Computed values

formula & symmetry & method & remark & ω_max(Γ) [cm⁻¹] \\
\hline
trigonal TiLiRb2Cl6 & P-3m1 & MACE-MPA-0 (machine-learned potential) & without LO-TO splitting & 357 \\
monoclinic SnAg2Ba2 & C2/c & PET-MAD-S 1.6 (machine-learned potential) & without LO-TO splitting & 115 \\
monoclinic ZnNa2PH & P2_1/m & PBEsol & without LO-TO splitting & 1204 \\
monoclinic ordered Mg0.5Cd0.5I2 & P2/m & SevenNet-0+D3(BJ) (machine-learned potential) & without LO-TO splitting & 191 \\
tetragonal ZnAgSrSi2 & I-4m2 & MACE-MPA-0 (machine-learned potential) & without LO-TO splitting & 389 \\
Ba5SSe4 & Immm & PBEsol & without LO-TO splitting & 191 \\
Sc6Sb5Se & C2/m & PET-OMAD-S (machine-learned potential) & without LO-TO splitting & 245 \\
FeCo4Ga5 & P4/mmm & PBEsol & without LO-TO splitting & 278 \\
tetragonal CuNb2Ti & P4mm & PBEsol & without LO-TO splitting & 266 \\
LaNi2In & R-3m & SevenNet-0 (machine-learned potential) & without LO-TO splitting & 188 \\
hexagonal Al3AuRh2Zr3 & P-62m & PBEsol & without LO-TO splitting & 332 \\
tetragonal CoRhNb2 & P4/mmm & PET-OMat-S (machine-learned potential) & without LO-TO splitting & 207 \\
rhombohedral Al6CuLa2Si4 & R-3m & PET-OMAD-S (machine-learned potential) & without LO-TO splitting & 386 \\
trigonal Al3CuAg & P-3m1 & EAM (force field) & without LO-TO splitting & 289 \\
Zr8Au & I4/mmm & PET-OMAD-S (machine-learned potential) & doubtful: it relaxed to a cell whose proportions differ from the given one's by over 8%; without LO-TO splitting & 187 \\
tetragonal CuAg5 & P4/mmm & PBEsol & without LO-TO splitting & 200 \\
monoclinic AlAuMgCa & C2/m & MACE-MPA-0 (machine-learned potential) & without LO-TO splitting & 244 \\
TiV6Mn2 & C2/m & MACE-MPA-0 (machine-learned potential) & without LO-TO splitting & 283 \\
rhombohedral ordered Sn0.2Ge0.8S0.4Se0.6 & R3m & MACE-MPA-0 (machine-learned potential) & without LO-TO splitting & 239 \\
orthorhombic AlCu5Pt6 & Cmmm & MACE-MPA-0 (machine-learned potential) & without LO-TO splitting & 273 \\
Mg2Ag2In & P4/mbm & PET-OMat-S (machine-learned potential) & without LO-TO splitting & 241 \\
monoclinic HfCu2Se3 & C2/m & PBEsol & without LO-TO splitting & 246 \\
tetragonal RbCl2F & P4/mmm & WC & without LO-TO splitting & 440 \\
Ta4CoSi & P4/mcc & PBEsol & without LO-TO splitting & 443 \\
cubic Zn2ZrY & Fm-3m & PBEsol & without LO-TO splitting & 192 \\
InSbTe2 & P21/m & BEEF-vdW & without LO-TO splitting & 139 \\
monoclinic ordered Ga0.5Al0.5As0.25Sb0.75 & Cm & PET-MAD-S 1.6 (machine-learned potential) & without LO-TO splitting & 344 \\
Nb2Ti3C5 & C2/m & PBEsol & without LO-TO splitting & 704 \\
tetragonal SnIn2Au4Sb & I4/mmm & PBEsol & without LO-TO splitting & 140 \\
hexagonal LuTeH & P-6m2 & PBEsol & without LO-TO splitting & 920 \\
orthorhombic SnInAg2Ba & Imm2 & PBEsol & without LO-TO splitting & 159 \\
tetragonal Mo4V3 & I4/mmm & PBEsol & without LO-TO splitting & 312 \\